clean Ru(0001) slab versus a β-Si3N4(0001) slab with mixed termination (6.0 OH + 6.0 NH per nm²), initial uptake of bis(ethylcyclopentadienyl)ruthenium after the inhibitor acetic acid (100 Pa; a layer with a one-molecule gap in each cell wherever it stays), precursor at 10 Pa
functional: transition-state theory on r2SCAN+rVV10 (no better than guessing on published processes)
remark: this method missed its lab check on sticking probabilities; first steps on ideal surfaces, not a film's selectivity; the slab has a lower form; this approach missed its lab check on selectivity; uptake on Ru(0001) is rough
log₁₀ of the uptake selectivity ratio, Ru(0001) over hydroxylated Si3N4, at 150 °C: 15.0
log₁₀ of the uptake selectivity ratio, Ru(0001) over hydroxylated Si3N4, at 250 °C: 10.8
log₁₀ of the uptake selectivity ratio, Ru(0001) over hydroxylated Si3N4, at 350 °C: 8.1